We ran PBEsol on the step along [1-10] on the (110) surface of NiAl [Pm-3m] (unreconstructed, one layer high, from the vicinal (5 5 -1) surface with terraces 14.3 Å wide, second lowest-energy edge termination in PBEsol at midway chemical potentials, whose least coordinated atom is Ni with 7 neighbours, with 0.5 fewer Al atoms per period than the crystal and its terraces would have, for the Ni atom with 7 neighbours within 2.98 Å) and found that its outward displacement from the bulk position normal to the vicinal surface is -0.24 Å, its mean bond strain with respect to the bulk crystal is -5.2 % and its mean energy of the filled d states (EF set to zero) is -1.56 eV.

We ran PBEsol on B-steps, running along a close-packed direction with triangular microfacets, on the (111) surface of NiSi2 (fluorite structure, unreconstructed, terrace ending in a whole Si-Ni-Si layer, one layer high, from the vicinal (553) surface with terraces 14.3 Å wide, second lowest-energy edge termination in PBEsol at midway chemical potentials, whose least coordinated atom is Ni with 4 neighbours, with 1 fewer Si atom per period than the crystal and its terraces would have, mean over the Ni atoms with 7 neighbours within 2.80 Å) and found that its outward displacement from the bulk position normal to the vicinal surface is -0.01 Å, its mean bond strain with respect to the bulk crystal is -0.6 % and its mean energy of the filled d states (EF set to zero) is -3.26 eV.

We ran PBEsol on the B step (close-packed, with a triangular microfacet) on the (111) surface of Rh [Fm-3m] (unreconstructed, one layer high, from the vicinal (775) surface with terraces 14.6 Å wide, for the Rh atom with 11 neighbours within 3.20 Å) and found that its outward displacement from the bulk position normal to the vicinal surface is 0.05 Å, its mean bond strain with respect to the bulk crystal is -0.1 % and its mean energy of the filled d states (EF set to zero) is -2.91 eV.

We ran r2SCAN on a TiSi2(101) slab [Fddd] (C54 phase, lattice parameters b < a < c, slab thickness 17.8 Å, relaxed with 1×1 periodicity, interlayer distance at the cut 1.03 Å, each side terminated by Si, for Ti lying 1.31 Å beneath the highest surface atom) and found that its atomic displacement along the outward surface normal from the bulk-truncated position is -0.05 Å, its in-plane displacement from the bulk position is 0.03 Å, its partial charge from Bader analysis is 1.20 e and its nearest Ti–Si separation is 2.449 Å.

We ran PBEsol on the close-packed A-type step (square microfacet) on the N-terminated (111) surface of TiN [Fm-3m] (vicinal (335), terrace width = 9.5 Å, step height = 1 layer, unreconstructed, minimum-energy edge termination (PBEsol, midpoint μ), CN_min = 3 (N), N deficit vs bulk + terraces = 0.33 atoms/period, site: Ti with CN = 5, r_cut = 2.53 Å) and found that its outward displacement from the bulk position normal to the vicinal surface is -0.10 Å, its mean bond strain with respect to the bulk crystal is -4.3 % and its mean energy of the filled d states (EF set to zero) is -3.57 eV.

We ran PBEsol on the [010]-oriented step edge on the aluminum-terminated (100) face of RuAl [Pm-3m] (single-height step on vicinal (401) with 11.9 Å wide terraces, no reconstruction, PBEsol lowest-energy edge at midpoint chemical potentials, minimum coordination number 6 at Al, 0.5 extra Al atoms per repeat unit with respect to the bulk and terraces, average for Al sites with coordination number 9 within 3.09 Å) and found that its outward displacement from the bulk position normal to the vicinal surface is -0.17 Å and its mean bond strain with respect to the bulk crystal is -2.5 %.

When an Al(211) slab [Fm-3m] (slab thickness 15.5 Å, relaxed 1×1 surface cell, interlayer spacing at the cut 0.81 Å, Al at a depth of 2.41 Å from the outermost atom) is calculated with r2SCAN, the atomic displacement along the outward surface normal from the bulk-truncated position is -0.06 Å, the in-plane displacement from the bulk position is 0.01 Å, the partial charge from Bader analysis is -0.04 e and the closest Al–Al separation is 2.771 Å.

When the [1-10]-oriented step edge on the (110) face of WSi2 (C11b structure, unreconstructed, one layer high, from the vicinal (1 1 -1) surface with terraces 7.8 Å wide, third lowest-energy edge termination in PBEsol at midway chemical potentials, whose least coordinated atom is W with 5 neighbours, with 1 fewer Si atom per period than the crystal and its terraces would have, for the W atom with 8 neighbours within 3.13 Å) is calculated with PBEsol, the outward displacement from the bulk position normal to the vicinal surface is -0.13 Å, the mean bond strain with respect to the bulk crystal is -1.3 % and the mean energy of the filled d states (EF set to zero) is -2.39 eV.